According to r2SCAN+rVV10, fluorinated monoclinic ZrO2(001), with 7.5 bridging F per nm², after replacing 5.6 O per nm² by 2 F each (1.07 nm² cell) has a highest occupied state of the slab's upper half relative to the vacuum level of -9.50 eV and a local LUMO energy in the slab's upper half (vacuum level as zero) of -4.97 eV.
According to r2SCAN-D4/SMD//B3LYP-D4, the aqueous cleavage of the Ge-Si bond of Ge(OH)2-Si on an edge of a ten-atom cage cut from silicon and capped with H, as on a (100) face, with Si elsewhere (a cluster model of SiGe) by OH⁻ (3 additional explicit H₂O, etchant at 1 mol L⁻¹, associative reaction path) (remark: this method missed its lab check) has a Gibbs free energy of the reactant complex relative to the separated reactants at 25 °C of -6.6 kJ/mol, a first transition-state free energy referenced to the reactants at infinite separation (germanium–oxygen bond formation, 25 °C) of 32.1 kJ/mol, a G(first intermediate, adduct) − G(separated reactants) at 25 °C of 22.9 kJ/mol, a G_rel of intermediate 2 after bond scission and attachment of a new group to the center (25 °C, reference: separated reactants) of 36.4 kJ/mol, a Gibbs free energy of TS3 (H transfer) relative to the separated reactants at 25 °C of 49.9 kJ/mol and a Gibbs energy ΔG of the post-reactive complex relative to the reactants at infinite separation (25 °C) of -2.3 kJ/mol.
According to DD-PBE0 on HSE06 geometries, the Al_Ga–Fᵢ pair in alpha-gallium mononitride (charge 0, spin 1/2, about Cs symmetry, nucleus: Ga with 4 N at 1.88 to 1.95 Å, 1.88 Å from the atom with the most spin) (remark: this charge is never the stable one; the isotropic part lacks core polarization) has a ⁶⁹Ga isotropic hyperfine coupling of -101 MHz and a b(⁶⁹Ga) (axial hf term, A∥ = a + 2b) of 1.52 MHz.
At the r2SCAN with HSE06 band edges level, interstitial Co in ferroelectric LiTaO3 (R3c) (remark: a lower state may be missing; such peaks were too low in GaN) shows an Eem (radiative h⁺ capture, initial charge +1) of 2.49 eV.
According to r2SCAN meta-GGA, a Ga atom (bonded to 4 O; to 5 O without the defect; 2.28 Å from the defect) at an O vacancy (charge +2; the missing O was bonded to 3 Ga and 1 Zn; nearest metals Ga at 1.9 Å, Ga at 2.3 Å, Zn at 2.5 Å, Ga at 2.8 Å and Ga at 3.0 Å) in amorphous Ga-Zn oxide (Ga:Zn = 5:1) (remark: not checked against measurements; a learned potential made the glass; includes a lasting rearrangement of the glass; without the cell's charged background, about 0.2 eV higher per unit of positive charge; with the core hole its sign may differ) has an initial-state Ga 1s core-level binding energy shift relative to the Ga average in the defect-free film of -0.08 eV and an initial-state Ga 1s core-level binding energy shift relative to the same atom in the defect-free structure of 0.20 eV.
According to r2SCAN meta-GGA, Al on the Si site paired with vanadium on the Si site in 4H-carborundum (lowest-energy configuration for each charge state) (remark: the pair may not be bound; not checked against measurements) has a (-/2-) double acceptor level above the valence band of 2.34 eV, a pressure coefficient of the (-1/-2) transition level relative to the valence band maximum of 15 meV/GPa and a pressure coefficient of the (-1/-2) transition level relative to the conduction band, as depth below the CBM of -13 meV/GPa.
According to DD-r2SCAN, C_O in A-lanthanum sesquioxide (overall spin moment 0 μB when the defect charge is +4, 1 μB when it is +3, metastable arrangement when it is +3) (remark: it has rearranged away from the named sites; one charge is never the lowest (negative U); such values missed their lab check) has a FWHM at 0 K of the luminescence from electron capture by a centre of charge +4 of 0.45 eV.
According to HSE06 on r2SCAN geometries, a Ga atom (bonded to 4 O; to 5 O without the defect; 3.18 Å from the defect) at interstitial H (charge -1; as a hydroxyl; nearest metals Zn at 2.4 Å, Zn at 2.5 Å, In at 2.7 Å, In at 3.0 Å and Zn at 3.1 Å) in amorphous oxide with a metal composition of In:Ga:Zn = 5:1:3 (remark: such values missed their lab check; a learned potential made the glass; it may ionize in a larger cell; metals trap two of the electrons, and in HSE06 such forms are almost never as stable as charge +1; the sign means little, as η is near 1) has a ⁷¹Ga QCC (C_Q) of -12.2 MHz.
At the rev-vdW-DF2 level, SiI2N(C(CH3)(NCH(CH3)2))(CH(CH3)2) adsorbed on Ni/Si-terminated NiSi(010) (axes b < a < c) (remark: some starts fell apart, so it may be short-lived) shows a shortest C-Si distance (adsorbate C, surface Si) of 2.06 Å, a shortest N-Si distance (adsorbate N, surface Si) of 1.77 Å, a shortest silicon-silicon bond from adsorbate to surface of 2.33 Å, a shortest I-Ni distance (adsorbate I, surface Ni) of 2.67 Å, a max. C-C bond length (adsorbate) of 1.54 Å and a largest C-N bond length inside the adsorbate of 1.52 Å.
At the optB88-vdW//rev-vdW-DF2 level, the reaction Co(acac)2* → Co(CH3C(O)CHC(CH2)O)(acac)* + H* on Co/Si-terminated CoSi(100) precovered with 2.6 N(CH3)2 per nm² (1.56 nm² cell, acac: acetylacetonate) (remark: the same calculation in rev-vdW-DF2 missed its lab check on clean surfaces' barriers) shows an activation barrier relative to the adsorbed reactant of 0.86 eV, an ETS relative to the gas-phase reactant of -0.64 eV and a transition-state energy relative to that on the clean surface, both referenced to the gas phase of 1.67 eV.
At the RPBE//rev-vdW-DF2 level, the surface reaction Rh(acac)3(ads) → Rh(acac)2(ads) + acac(ads) on Rh(211) at an initial B coverage of 11.2 nm⁻² (1.78 nm² cell, acac: acetylacetonate) (remark: the surface itself rearranges; DFT didn't follow the whole path; the reactant is unbound in this method, so this means little) shows an activation barrier relative to the adsorbed reactant of 1.87 eV.
At the DFT (PBEsol) level, the band of the bend of HfH bonded to four O (one mode per cell) at the reacting site after the step O-Hf(OMe)3* → O-HfH(OMe)2* + H2C=O (earlier: Hf(OMe)4 monomer binds at O-H and loses OMe as MeOH) on α-cristobalite SiO2(101) with 4.9 single silanols per nm² (1.6 nm² cell) (remark: not checked against measurements; another conformer than in r2SCAN+rVV10; the product may have lower forms) shows an IR intensity per cell from the dynamic dipole normal to the surface of 0.0 km/mol.
According to binary-encounter-Bethe (BEB) theory on G0W0 levels//ωB97X-D3(BJ), gaseous SnF3(NH2) (name: amidotrifluorotin) (remark: not checked against measurements) has a position of the maximum in the electron ionisation cross-section of 99 eV.
At the HSE06 ΔSCF on r2SCAN geometries level, the N_O–Si_Hf pair in HfSiO₄ (hafnium(IV) silicate) (I4₁/amd) (charge +1, atom: O with 1 N at 1.52 Å, 1 Si at 1.70 Å and 1 Hf at 2.29 Å, 1.5 Å from the defect) (remark: such values missed their lab check) shows an O 1s core-level binding energy shift from the defect-free crystal of 2.20 eV.
At the r2SCAN+rVV10 level, the reaction O-H* + Si2Cl6 → O-Si(SiCl3)Cl2* + HCl (first ligand exchange; SiCl3 = trichlorosilyl) on amorphous HfO₂ with a surface OH density of 6.7 nm⁻² (A_cell = 1.19 nm²) (remark: one patch of a glass that a learned potential made; other bonds change too; the saddle covers only part of the step) shows a saddle-point distance R(H···Cl) of the bond formed in the reaction of 2.07 Å, a saddle-point distance R(Si···O) of the bond formed in the reaction of 1.69 Å, a saddle-point distance R(O···H) of the bond broken in the reaction of 0.99 Å and a saddle-point distance R(Si···Cl) of the bond broken in the reaction of 2.68 Å.
According to binary-encounter-Bethe (BEB) theory on Hartree-Fock orbitals with an ωB97M-V threshold, gaseous Co(tBu-dad) (name: (1,4-di-tert-butyl-1,4-diazabutadiene)cobalt) (remark: not checked against measurements; its ionization threshold is unsure; Hartree-Fock's electronic state differs from DFT's, so it's rougher; a ground state's spin is unsure) has a total electron-impact ionization cross section at 8 eV of 1.58 Å², a total electron-impact ionization cross section at 10 eV of 2.65 Å², a total electron-impact ionization cross section at 12 eV of 3.62 Å² and a total electron-impact ionization cross section at 15 eV of 5.97 Å².